an O vacancy near the interface of amorphous HfO2 on monolayer WS2, 3.2 Å into the amorphous HfO2 from interface 1, at a site bonded to 3 Hf by TASK (remark: one site in one model; shallow levels aren't counted; a lower structure may be missing) → stable charge with the Fermi level at the VBM of monolayer WS2 2 e, stable charge with the Fermi level at the CBM of monolayer WS2 1 e